- WMoRh2 (I4/mmm): rMS-RPBEl theoretical band gap 0.00 eV
- monoclinic AgCNS, at 12 GPa: GGA-PBEsol lowest optical phonon at the zone centre (negative if imaginary) 18.53 cm⁻¹, mean electronic relative permittivity 7.090, long-wavelength refractive index (mean over directions) 2.663
- C6N4 (P21/c): r²SCAN+D3(BJ) longest distance from C to its first shell of neighbours 1.418 Å
- CdIn₂GeO₆ (R-3): DFT-LDA volume 11.7 Å³/atom
- SbInO3 (Pna21): SCAN+rVV10 hole mass (harmonic mean over directions) 1.634 m_e
- Nb11Os (Immm): HSE volume 17.4 Å³/atom
- Au₃Ag₂ (C2/m), +1.2% biaxial strain in the (001) plane: SevenNet-l3i5 (machine-learned potential) volume 18.2 Å³/atom
- CdHgS₂ (C2), +2.4% biaxial strain in the (010) plane, other dimensions held: GGA-PBEsol (remark: doubtful) static dielectric constant 27.5